Computed values

LiBa2CuP2 (P-6m2, No. 187) by DFT (PBEsol) → bulk elastic modulus 54 GPa
Ba2SrFe2SnO9 (P-3m1, No. 164) by DFT (PBEsol) → bulk elastic modulus 153 GPa